[GGA-PBEsol] α-cristobalite SiO2(101) with 4.9 single silanols per nm², band of the symmetric Hf-O stretch of O bonded to C and Hf (mixed with the O-C stretch of CH3 bonded to O; one mode per cell) at the reacting site before the step O-Hf(OMe)3* + H2O → O-Hf(OH)(OMe)2* + MeOH (earlier: Hf(OMe)4 monomer binds at O-H and loses OMe as MeOH), 1.6 nm² cell: mean length of the stretching bonds = 1.928 Å
[r2SCAN+rVV10] clean Ru(0001) surface, band of the antisymmetric Mo-Cl stretch of Cl bonded to Mo and Ru (one mode per cell) at the reacting site after the step MoCl3* → MoCl2* + Cl* (earlier: MoCl5 dissociates at its bond to Cl, then the fragment gives Cl to the face), cell covering 1.0 square nanometres (remark: other bonds also changed, which the equation doesn't show; the product may have lower forms): mean length of the stretching bonds = 2.350 Å, Cartesian force constant between the bond's two atoms (along the bond) = 8.5 eV/Å²
[GGA-PBEsol] NH2/NH-terminated β-Si3N4(0001) (6.0 NH2 nm⁻², 6.0 NH nm⁻²), band of the antisymmetric Si-N stretch of N bonded to Hf and two Si (one mode per cell) at the reacting site after the step N-H* + HfI4 → N-HfI3* + HI, cell covering 1.5 square nanometres (remark: the product may have lower forms): mean length of the stretching bonds = 1.710 Å
[r2SCAN+rVV10] (001) face of silicon (2×1 structure, rest of the surface covered with H), band of the Ge-Si stretch of SiH3 bonded to Ge (one mode per cell) at the reacting site after the step SiH3Cl(g) → SiH3* + Cl* (at the two atoms of one dimer (bare Ge and bare Ge)), cell covering 2.4 square nanometres (remark: the product may have lower forms): mean length of the stretching bonds = 2.379 Å, Cartesian force constant between the bond's two atoms (along the bond) = 8.4 eV/Å²
[GGA-PBEsol] clean Ir(111) surface, band of the C-H stretch of CH bonded to two C and Ir (the higher in wavenumber of 2 such; 4 modes per cell) at the reacting site after the step RuCp2 → Ru(C5H5)* + C5H5*, cell covering 1.0 square nanometres (remark: the product may have lower forms): mean length of the stretching bonds = 1.095 Å